1. diamond cubic Si, C_Si-As_Si associate, defect charge -1, point group C3v: RPBE at r2SCAN's lattice average distance between the defect C and its 3 neighbouring Si atoms in a supercell of 64 lattice sites sampled at a single k-point 1.888 Å
2. quartz (SiO2) in P3221, trigonal, Li_i-C_O associate, C1 geometry, q = -1: HSE06 at r2SCAN's lattice average distance between the defect C atom and 3 neighboring Si atoms 1.760 Å